Simulation summary

Formula & Symmetry & System & Theory & Remark & Calculated bandgap energy [eV] & experiment \\
\hline
orthorhombic Si2CN4 & Aea2 & +3.6% biaxial strain in the (001) plane & PBE+D3(BJ) & - & 4.10 & - \\
trigonal AlSbO4 & P3121 & at 6 GPa & hybrid DFT (HSE06) & - & 4.24 & - \\
orthorhombic ordered Sn0.5Ge0.5O2 & Cmmm & +0.5% biaxial strain in the (001) plane & PBE0@PBE & - & 3.43 & - \\
tetragonal TiBaO3 & - & -1.2% biaxial strain in the (110) plane & DFT-PBE & - & 1.85 & unstrained TiBaO3 (perovskite, P4mm): band gap = 3.3 eV (approximate) \\
LaBiAl2O6 & P42/mcm & - & DFT (LDA) & - & 2.73 & - \\
trigonal GeTaCSn & P3m1 & at 6 GPa & DFT (r2SCAN) & - & 0.00 & - \\
Sc3GaN4 & R-3m & on the lattice of Sc3InN4 & HSE06+D3(BJ) & - & 1.64 & - \\
rhombohedral PbSb2Te4 & R-3m & - & LDA (VWN) & doubtful: the gap is so narrow that the bands may be crossed or inverted & 0.13 & - \\